{"compound": "monoclinic zirconium oxide", "space_group": "P21/c, no. 14", "system": "vacancy-Si pair (VO–SiZr), charge -1, spin 1/2, on the O site with 3 Zr at a mean 2.09 Å, about C1 symmetry, nucleus: Zr with 7 O at 2.04 to 2.29 Å, 3.41 Å from the atom with the most spin", "method": "PBEsol on HSE06 geometries", "e²qQ/h (⁹¹Zr) [MHz]": -20.6, "net spin within the atom's Voronoi cell [electrons]": 0.015}
{"compound": "ordered Hf0.5Zr0.5O2", "space_group": "Pc, no. 7", "system": "Ta substitutional on Hf (TaHf), polar orthorhombic phase, Hf and Zr in alternate (001) planes, charge 0, spin 1/2, about C1 symmetry, nucleus: Zr with 7 O at 2.04 to 2.26 Å, 3.92 Å from the atom with the most spin", "method": "HSE06", "remark": "not checked against measurements", "e²qQ/h (⁹¹Zr) [MHz]": 17.1, "electric field gradient asymmetry parameter": 0.68}